Simulation summary

LAK on r2SCAN geometries gives a Ga atom (bonded to 4 O; 3.10 Å from the defect) at interstitial H (charge +1; as a hydroxyl; nearest metals In at 2.6 Å, In at 2.7 Å, Ga at 3.0 Å, Ga at 3.1 Å and Zn at 3.1 Å) in amorphous InGaZnO4 of low density (5.24 g/cm³) (remark: such values missed their lab check; a learned potential made the glass; the sign means little, as η is near 1) a ⁷¹Ga quadrupole coupling constant (C_Q) of 23.3 MHz.
LAK on r2SCAN geometries gives a Ga atom (bonded to 5 O at 1.83 to 2.18 Å) in a-InGaO (In:Ga = 1:1) (pristine, quenched model 3) (remark: such values missed their lab check; a learned potential made the glass) a ⁷¹Ga quadrupole coupling constant (C_Q) of 15.9 MHz.
HSE06 on r2SCAN geometries gives a Ga atom (bonded to 4 O; 3.36 Å from the defect) at an O vacancy (charge +2; the missing O was bonded to 3 In and 1 Ga; nearest metals Ga at 2.1 Å, In at 2.4 Å, In at 2.6 Å, Ga at 3.2 Å and In at 3.3 Å) in a-InGaO (In:Ga = 2:1) (remark: such values missed their lab check; a learned potential made the glass) a ⁷¹Ga quadrupole coupling constant (C_Q) of 25.7 MHz.
LAK on r2SCAN geometries predicts that a Ga atom (bonded to 5 O at 1.82 to 2.18 Å) in amorphous multicomponent oxide with In, Ga and Zn cations in a mole ratio of 1:2:1 (pristine, quenched model 2) (remark: such values missed their lab check; a learned potential made the glass) has a ⁷¹Ga quadrupole coupling constant (C_Q) of -30.5 MHz.
r²SCAN predicts that a Ga atom (bonded to 4 O; 3.43 Å from the defect) at an O vacancy (charge 0; the missing O was bonded to 4 Ga; nearest metals Ga at 1.5 Å, Ga at 1.8 Å, Ga at 2.3 Å, Ga at 2.3 Å and Ga at 3.4 Å) in a-Ga2O3 (remark: such values missed their lab check; a learned potential made the glass) has a ⁷¹Ga quadrupole coupling constant (C_Q) of -22.6 MHz and an EFG asymmetry parameter η of 0.69.
r2SCAN with semicore states predicts that a Ga atom (bonded to 5 O at 1.88 to 2.01 Å) in amorphous multicomponent oxide with In, Ga and Zn cations in a mole ratio of 3:1:1 (pristine, quenched model 2) (remark: such values missed their lab check; a learned potential made the glass) has a ⁷¹Ga quadrupole coupling constant (C_Q) of 7.8 MHz.
HSE06 on r2SCAN geometries predicts that a Ga atom (bonded to 5 O at 1.82 to 2.21 Å) in amorphous In-Ga-Zn oxide (In:Ga:Zn = 1:3:2) (defect-free, quenched sample 4) (remark: such values missed their lab check; a learned potential made the glass) has a ⁷¹Ga quadrupole coupling constant (C_Q) of 26.8 MHz.
r²SCAN predicts that a Ga atom (bonded to 4 O; 2.76 Å from the defect) at an O vacancy (charge 0; the missing O was bonded to 2 Ga and 1 Zn; nearest metals Ga at 1.4 Å, Ga at 1.5 Å, Zn at 2.1 Å, Ga at 2.8 Å and Ga at 3.7 Å) in amorphous multicomponent oxide with In, Ga and Zn cations in a mole ratio of 2:1:1 (remark: such values missed their lab check; a learned potential made the glass) has a ⁷¹Ga quadrupole coupling constant (C_Q) of 15.5 MHz and an EFG asymmetry parameter η of 0.89.
LAK on r2SCAN geometries predicts that a Ga atom (bonded to 4 O; 2.32 Å from the defect) at an O vacancy holding one H (charge +1; as H on metal; the missing O was bonded to 3 Ga; nearest metals Ga at 2.0 Å, Ga at 2.4 Å, Ga at 2.5 Å, Ga at 3.1 Å and Zn at 3.5 Å) in a-GaZnO (Ga:Zn = 5:1) (remark: such values missed their lab check; a learned potential made the glass) has a ⁷¹Ga quadrupole coupling constant (C_Q) of -30.9 MHz.